trigonal PbBPO5 (P3221, no. 154)
functional: MACE-MPA-0 (machine-learned potential)
remark: without LO-TO splitting
highest-frequency Γ mode without LO–TO splitting: 1097 1/cm

orthorhombic SrPdPt2O6 (Cmmm, no. 65)
functional: MACE-MPA-0 (machine-learned potential)
lowest optical phonon frequency at Γ (imaginary shown as negative): 99.70 1/cm

rhombohedral HgSbAs (R3m, no. 160)
functional: DFT-LDA
average DOS within approximately ±0.2 eV of the Fermi level: 0.235 states/eV per atom
average vF: 6.381 10⁵ m/s

tetragonal ordered W0.5Mo0.5O3 (P4/mmm, no. 123)
functional: MS2
remark: doubtful: the gap is so narrow that the bands may be crossed or inverted
computed bandgap energy: 0.06 eV